Calculated properties

hexagonal La2O3 in P-3m1, Zn substituting for La, charge +1, spin 1, about Cs symmetry, nucleus: La with 7 O at 2.30 to 2.70 Å, 2.7 Å from the atom with the most spin, mean of 2 alike by HSE (remark: a lower, rearranged state exists; the isotropic part lacks core polarization) => smallest-magnitude principal value of the HFC tensor A(¹³⁹La) -17.2 MHz, lanthanum-139 principal hyperfine constant A2 (second largest in magnitude) -17.2 MHz, principal ¹³⁹La hyperfine coupling of largest magnitude 21.0 MHz